{"formula": "cubic iron silver sulfide Fe2AgS4", "sg": "#227", "xc": "DFT-r2SCAN", "remark": "not the ground state", "density of states N(E) averaged over approximately EF ± 0.4 eV [states/eV per atom]": 0.516, "spin polarization P close to the Fermi level [%]": -62.27, "highest spin moment of any atom [Bohr magnetons]": 1.667}
{"formula": "hexagonal magnesium nickel telluride MgNi2Te3", "sg": "#182", "case": "biaxially strained by +0.8% in the (0001) plane", "xc": "WC", "density of states N(E) averaged over approximately EF ± 0.4 eV [states/eV per atom]": 0.646}
{"formula": "cubic plutonium dodecaboride (PuB12)", "sg": "#225", "case": "[001] axis strained uniaxially by +2%", "xc": "DFT-PBEsol", "density of states N(E) averaged over approximately EF ± 0.4 eV [states/eV per atom]": 0.265, "spin polarization P close to the Fermi level [%]": 32.73, "highest spin moment of any atom [Bohr magnetons]": 4.008, "E_strain [meV per atom]": 4.179, "longitudinal stress in uniaxial tension (+) or compression (−) [GPa]": 8.327}
{"formula": "trigonal C1 N2 Zr3", "sg": "#164", "xc": "DFT-PBEsol", "density of states N(E) averaged over approximately EF ± 0.4 eV [states/eV per atom]": 0.290, "energy relative to the P-6m2 ordering [meV per atom]": -0.290}
{"formula": "tetragonal intermetallic URh2Pb2", "sg": "#139", "xc": "rVV10", "density of states N(E) averaged over approximately EF ± 0.4 eV [states/eV per atom]": 1.257, "highest spin moment of any atom [Bohr magnetons]": 2.791}
{"formula": "trigonal strontium silver zinc phosphide Sr3Ag2Zn2P4", "sg": "#164", "xc": "DFT-HSE06", "density of states N(E) averaged over approximately EF ± 0.4 eV [states/eV per atom]": 0.024}
{"formula": "monoclinic copper platinum cobalt oxide CuPtCo2O4", "sg": "#13", "xc": "TM", "density of states N(E) averaged over approximately EF ± 0.4 eV [states/eV per atom]": 0.313}
{"formula": "orthorhombic ferrous telluride (FeTe)", "sg": "#63", "xc": "DFT-PBEsol", "density of states N(E) averaged over approximately EF ± 0.4 eV [states/eV per atom]": 1.249, "highest spin moment of any atom [Bohr magnetons]": 0.674, "experiment": "FeTe (P4/nmm): ordered moment 2.3 μB (for Fe, approximate)"}
{"formula": "MgLu2B6", "sg": "P6/mmm", "case": "P6/mmm order with 33% unlike pairs", "xc": "WC", "density of states N(E) averaged over approximately EF ± 0.4 eV [states/eV per atom]": 0.223}
{"formula": "tetragonal plutonium palladium silicide PuPd2Si2", "sg": "#139", "case": "(110) plane strained biaxially by +2.4%, remaining dimensions unchanged", "xc": "DFT-HSE06", "density of states N(E) averaged over approximately EF ± 0.4 eV [states/eV per atom]": 0.491}
{"formula": "monoclinic Ge1 Mo1 Si1 Ta1 Ti2", "sg": "#6", "xc": "SCAN", "density of states N(E) averaged over approximately EF ± 0.4 eV [states/eV per atom]": 0.648}
{"formula": "Sc3Hf2ZrRu3Ir3", "sg": "Imm2", "case": "-2.25% biaxial strain in the (010) plane", "xc": "rev-vdW-DF2", "density of states N(E) averaged over approximately EF ± 0.4 eV [states/eV per atom]": 0.329}
{"formula": "Pb7HgSe7Te", "sg": "P3m1", "xc": "TM", "density of states N(E) averaged over approximately EF ± 0.4 eV [states/eV per atom]": 0.094}
{"formula": "orthorhombic ordered ZrW0.5Mo0.5S4", "sg": "#25", "xc": "DFT (LDA)", "density of states N(E) averaged over approximately EF ± 0.4 eV [states/eV per atom]": 0.577}
{"formula": "C26H12Br4FeO2S12", "sg": "C2/c", "case": "+2% biaxial strain in the (001) plane", "xc": "rVV10", "density of states N(E) averaged over approximately EF ± 0.4 eV [states/eV per atom]": 0.104, "spin polarization P close to the Fermi level [%]": -43.94, "highest spin moment of any atom [Bohr magnetons]": 3.648, "E_strain [meV per atom]": 0.203, "mean biaxial stress (tension positive) [GPa]": 0.263}
{"formula": "orthorhombic intermetallic MgIn2GaSn2", "sg": "#72", "xc": "DFT-HSE06", "remark": "doubtful", "density of states N(E) averaged over approximately EF ± 0.4 eV [states/eV per atom]": 0.315}
{"formula": "tetragonal intermetallic TiCoIrPt", "sg": "#93", "xc": "DFT-r2SCAN", "density of states N(E) averaged over approximately EF ± 0.4 eV [states/eV per atom]": 0.664, "spin polarization P close to the Fermi level [%]": -33.08, "highest spin moment of any atom [Bohr magnetons]": 1.921}
{"formula": "LaRu12B6", "sg": "R-3m", "xc": "DFT-HSE06", "density of states N(E) averaged over approximately EF ± 0.4 eV [states/eV per atom]": 0.513}
{"formula": "CaIn5O8", "sg": "F-43m", "case": "at 15 GPa", "xc": "DFT-PBEsol", "density of states N(E) averaged over approximately EF ± 0.4 eV [states/eV per atom]": 0.080}
{"formula": "orthorhombic strontium lanthanum vanadium oxide SrLaVO4", "sg": "#65", "xc": "BLYP", "density of states N(E) averaged over approximately EF ± 0.4 eV [states/eV per atom]": 0.300, "spin polarization P close to the Fermi level [%]": 85.86, "highest spin moment of any atom [Bohr magnetons]": 1.672}
{"formula": "orthorhombic strontium copper nickel phosphide SrCuNiP2", "sg": "#22", "case": "ordered I-4m2 structure", "xc": "DFT-PBEsol", "density of states N(E) averaged over approximately EF ± 0.4 eV [states/eV per atom]": 0.318}
{"formula": "monoclinic zirconium nickel platinum germanide Zr4NiPt3Ge4", "sg": "#6", "xc": "SCAN", "remark": "doubtful: the average over energy may be far from the value at the Fermi level itself, and can even change the other way", "density of states N(E) averaged over approximately EF ± 0.4 eV [states/eV per atom]": 0.289}
{"formula": "monoclinic hafnium tungsten nitride HfW2N3", "sg": "#11", "xc": "DFT (LDA)", "density of states N(E) averaged over approximately EF ± 0.4 eV [states/eV per atom]": 0.283}
{"formula": "cubic manganese cobalt boride Mn2Co21B6", "sg": "#225", "case": "biaxially strained by +0.75% in the (001) plane", "xc": "DFT-r2SCAN", "density of states N(E) averaged over approximately EF ± 0.4 eV [states/eV per atom]": 0.968, "spin polarization P close to the Fermi level [%]": -55.84, "highest spin moment of any atom [Bohr magnetons]": 3.517}